Computed values

Q: What does r2SCAN give for Ga2Hf5N3 [R-3m, No. 166]?
A: The formation energy is -1.34 eV/atom.

Task: estimate the r2SCAN result for Pt2CuH2 [I4/mmm].
Answer: formation energy 0.05 eV/atom

Q: What does r2SCAN give for Lu15Bi16ZrO48 [R3, No. 146]?
A: The formation energy is -2.51 eV/atom.

Task: estimate the r2SCAN result for Ti3AsN [Cmcm, No. 63].
Answer: formation energy -1.40 eV/atom

Q: What does r2SCAN+rVV10 give for YNiSn [Pnma]?
A: The formation energy is -0.73 eV/atom.

Task: estimate the r2SCAN result for MnSc3O6 [R-3].
Answer: formation energy -3.40 eV/atom

Task: estimate the r2SCAN result for Cu2SiS3 [Cmc21, No. 36].
Answer: formation energy -0.55 eV/atom

Q: What does r2SCAN+D4 give for SbSe2 [R-3m, No. 166]?
A: The formation energy is -0.19 eV/atom.

Task: estimate the r2SCAN+rVV10 result for Sc2BiTe [P63/mmc, No. 194].
Answer: formation energy -1.12 eV/atom

Q: What does HSE06 give for NaBi3O4I2 [Amm2, No. 38]?
A: The formation energy is -1.17 eV/atom.

Q: What does r2SCANh give for La7ScInAl7O24 [P1, No. 1]?
A: The formation energy is -3.48 eV/atom.

Q: What does HSEsol give for ordered Tl3Cd0.125Zn0.875Cl5 [I-4m2, No. 119]?
A: The formation energy is -1.14 eV/atom.

Q: What does PBEsol give for Sr4IrZn3 [Pmm2, No. 25]?
A: The formation energy is -0.20 eV/atom.

Task: estimate the LDA result for HfTa3C2 [P-3m1, No. 164].
Answer: formation energy -0.64 eV/atom

Task: estimate the r2SCAN result for Ru4Ir3 [P63/m, No. 176].
Answer: formation energy -0.04 eV/atom

Task: estimate the r2SCAN result for Zr3NbC4 [R-3m, No. 166].
Answer: formation energy -0.92 eV/atom

Task: estimate the r2SCAN+rVV10 result for K3Tl(TeO3)2 [P3, No. 143].
Answer: formation energy -1.51 eV/atom

Task: estimate the r2SCAN result for Zr3Zn3O [Fd-3m, No. 227].
Answer: formation energy -1.07 eV/atom

Task: estimate the HSE06 result for CdGaAsS [R3m].
Answer: formation energy -0.60 eV/atom

Q: What does r2SCAN give for TiNiP2 [Pnma, No. 62]?
A: The formation energy is -0.86 eV/atom.

Q: What does r2SCAN give for Li2Ge2O5 [Ccc2, No. 37]?
A: The formation energy is -2.00 eV/atom.

Q: What does optB86b-vdW give for Y4Te2Br3 [P-3m1]?
A: The formation energy is -1.35 eV/atom.

Task: estimate the r2SCAN+rVV10 result for Y2ScN3 [P-3m1, No. 164].
Answer: formation energy -2.06 eV/atom

Q: What does r2SCAN give for HoAuIn [P-62m, No. 189]?
A: The formation energy is -0.87 eV/atom.

Task: estimate the r2SCAN result for Sc2Hf3N4 [P-3m1, No. 164].
Answer: formation energy -1.89 eV/atom

Task: estimate the r2SCANh result for Ag16MgZn7Si8Se32 [I-4].
Answer: formation energy -0.54 eV/atom

Q: What does PBEsol give for Mg3RhSn [Cmcm, No. 63]?
A: The formation energy is -0.38 eV/atom.

Task: estimate the r2SCAN result for tetragonal LaVO4.
Answer: formation energy -3.29 eV/atom

Task: estimate the revTPSS result for TaCuGa2 [P4/mmm, No. 123].
Answer: formation energy -0.25 eV/atom

Task: estimate the r2SCAN+U result for Al2MoO6 [Pbcn].
Answer: formation energy -2.69 eV/atom

Q: What does r2SCAN give for Mo2Si [I4/mcm, No. 140]?
A: The formation energy is -0.32 eV/atom.

Task: estimate the r2SCAN result for Mn3Fe2Ge3 [P63/mcm, No. 193].
Answer: formation energy -0.14 eV/atom